{"compound": "La3C2N2", "space_group": "#12", "method": "r²SCAN+rVV10", "V/N [Å³/atom]": 17.8}
{"compound": "Cs2Ag2ZrTe4", "space_group": "#21", "method": "HSE", "theoretical E_g (direct) [eV]": 2.32}
{"compound": "K2BaTe2", "space_group": "#62", "method": "r²SCAN+rVV10", "V/N [Å³/atom]": 42.6}
{"compound": "Li9Rh11Ga24", "space_group": "#12", "method": "r²SCAN", "magnetization M [μ_B/atom]": 0.00}
{"compound": "LaPdGe2(001)", "space_group": "#63", "method": "r²SCAN", "surface energy per unit area [J m-2]": 0.96}
{"compound": "SiC (polytype 4H, dopant Al, dopant concentration 10^17.7/cm³, growth temp. 1800 °C, anion share 1)", "method": "r²SCAN", "remark": "an upper limit", "log10 of the compensating charge concentration in cm⁻³": 12}
{"compound": "ScW4N6", "space_group": "#162", "method": "r²SCAN", "V/N [Å³/atom]": 10.7}
{"compound": "CrB-type NdPt(010)", "method": "r²SCAN", "work function Φ [eV]": 2.68}